First-principles data

Compound; Space group; System; Theory; Remark; Substitutional energy [eV]
Ba2SnTiO6; Fm-3m; Ga-for-Ti substitution (Ga_Ti), sublattice concentration 1/4; optB88-vdW; doubtful: it includes the strain energy of another functional's geometry; 6.09